{"compound": "Si0.5Ge0.5(100) surface with OH on the Si atom and H on the Ge atom of every dimer, on alternating sides of the dimer row", "system": "etch step (*Ge)(*GeH)(*Si)Si(OH) + HCl(g) → (*Ge)(*GeH)(*Si)SiCl + H2O(g) (HCl replacing OH), attack on the 1.66 Å bond of Si, initial distances to O, Si, Ge and Ge of 1.66, 2.36, 2.40 and 2.47 Å respectively, 1.22 nm² slab cell", "method": "HSE06-D3(BJ)//r2SCAN+rVV10", "remark": "its k-points omit Γ, so the gap may be too wide; one random arrangement of the alloy", "calculated gap of the thin slab with its surface states (before the step) [eV]": 1.89, "highest occupied level of the slab (before the step, relative to vacuum) [eV]": -4.99, "lowest unoccupied level of the slab (before the step, relative to vacuum) [eV]": -3.10, "calculated gap of the thin slab with its surface states (at the transition state) [eV]": 1.88, "calculated gap of the thin slab with its surface states (after the step, with any gaseous product gone) [eV]": 1.91, "highest occupied level of the slab (after the step, with any gaseous product gone, relative to vacuum) [eV]": -5.20}
{"compound": "N vacancy near the SiO2/GaN interface, polar faces of GaN", "system": "5.9 Å into the GaN from interface 2, the N face, (000-1), of GaN against SiO2, total charge +2, reaction: H in the N vacancy → the vacancy + H on a nearby anion", "method": "HSE06 hybrid DFT", "remark": "one path at one site in one model; not checked against measurements", "forward barrier [eV]": 2.25, "reverse barrier [eV]": 1.37, "reaction energy (final less initial state) [eV]": 0.89}